cation-deficient wurtzite Zn0.67Mg0.33O with 2.08% of cation sites vacant to compensate Ga on 4.17% of cation sites, fully relaxed Zn29Mg16Ga2O48 supercell, one special quasi-random structure | HSE06 (remark: the same calculation in r2SCAN+rVV10 missed its lab check) | high-frequency dielectric constant perpendicular to the c axis: 3.29 | optical dielectric constant along the c-axis: 3.34